{"formula": "α-cristobalite SiO₂(101) surface with 4.9 single silanol groups per nm²", "case": "surface O atom (bonded to H and Si, and to Hf of the adsorbate; level with the adsorbate-free surface's top heavy atom) beside the adsorbed product of the step O-Hf(OMe)3* → O-HfH(OMe)2* + H2C=O (earlier: Hf(OMe)4 monomer binds at O-H and loses OMe as MeOH), at a coverage of 0.61/nm²", "xc": "r2SCAN ΔSCF on r2SCAN+rVV10 geometries", "remark": "its lab check passed, but had no case like this; the product may have lower forms", "O 1s core-level binding energy (CLBE, from the surface's pre-adsorption vacuum level, aligned to one measured peak) [eV]": 539.66, "ΔEB(O 1s) relative to the substrate line [eV]": 1.69, "ΔBE_initial(O 1s) vs. substrate peak [eV]": 1.47, "final-state contribution to the O 1s core-level shift relative to the substrate peak [eV]": 0.22}